{"compound": "KGeTaO5", "space_group": "C2/c", "method": "HSE06+BSE", "binding energy of the lowest direct exciton [eV]": 0.927, "energy of the lowest bright exciton [eV]": 4.419, "refractive index at 589 nm with excitons": 2.019}